- BaHI (space group P4/nmm), at 300 K: r2SCAN+rVV10 phonon frequency below which 50% of the heat is carried for a grain size of 100 nm 57 cm⁻¹, phonon frequency below which 90% of the heat is carried for a grain size of 100 nm 86 cm⁻¹
- PdSe6Br2 (space group P-1), at 300 K: r2SCAN+rVV10 phonon frequency below which 50% of the heat is carried for a grain size of 100 nm 35 cm⁻¹, phonon frequency below which 90% of the heat is carried for a grain size of 100 nm 102 cm⁻¹
- Sr2YbSbO6 (space group P21/c), at 300 K: DFT-r2SCAN phonon frequency below which 50% of the heat is carried for a grain size of 100 nm 71 cm⁻¹, phonon frequency below which 90% of the heat is carried for a grain size of 100 nm 189 cm⁻¹
- Ba$_2$PdZrO$_6$ (barium palladium zirconium oxide) (space group Fm$\bar{3}$m), at 600 K: DFT-r2SCAN phonon frequency below which 50% of the heat is carried for a grain size of 100 nm 102 cm⁻¹, phonon frequency below which 90% of the heat is carried for a grain size of 100 nm 318 cm⁻¹
- Mg2HfO4 (space group Fd-3m), at 300 K: DFT-r2SCAN phonon frequency below which 50% of the heat is carried for a grain size of 100 nm 97 cm⁻¹, phonon frequency below which 90% of the heat is carried for a grain size of 100 nm 312 cm⁻¹
- Lu2MgS4 (space group Fd-3m), at 300 K: DFT-r2SCAN phonon frequency below which 50% of the heat is carried for a grain size of 100 nm 55 cm⁻¹, phonon frequency below which 90% of the heat is carried for a grain size of 100 nm 105 cm⁻¹
- AlCaSr$_2$O$_4$F (space group Fmmm), at 300 K: DFT-r2SCAN phonon frequency below which 50% of the heat is carried for a grain size of 100 nm 90 cm⁻¹, phonon frequency below which 90% of the heat is carried for a grain size of 100 nm 394 cm⁻¹
- calcite-type InBO$_3$ (space group R$\bar{3}$c), at 600 K: DFT-r2SCAN phonon frequency below which 50% of the heat is carried for a grain size of 100 nm 107 cm⁻¹, phonon frequency below which 90% of the heat is carried for a grain size of 100 nm 217 cm⁻¹
- SrAl$_2$S$_4$ (strontium aluminum sulfide) (space group Fddd), at 300 K: DFT-r2SCAN phonon frequency below which 50% of the heat is carried for a grain size of 100 nm 58 cm⁻¹, phonon frequency below which 90% of the heat is carried for a grain size of 100 nm 235 cm⁻¹
- BaSr2Mn2Si4O14 (space group C2), at 300 K: r2SCAN+U phonon frequency below which 50% of the heat is carried for a grain size of 100 nm 65 cm⁻¹, phonon frequency below which 90% of the heat is carried for a grain size of 100 nm 256 cm⁻¹
- ordered Sr$_{1.5}$Ca$_{0.5}$CuO$_3$ (space group Cm), at 600 K: DFT-r2SCAN phonon frequency below which 50% of the heat is carried for a grain size of 100 nm 83 cm⁻¹, phonon frequency below which 90% of the heat is carried for a grain size of 100 nm 249 cm⁻¹
- NiY$_2$B$_4$O$_{10}$ (space group P2$_1$/c), at 600 K: r2SCAN+U phonon frequency below which 50% of the heat is carried for a grain size of 100 nm 106 cm⁻¹, phonon frequency below which 90% of the heat is carried for a grain size of 100 nm 579 cm⁻¹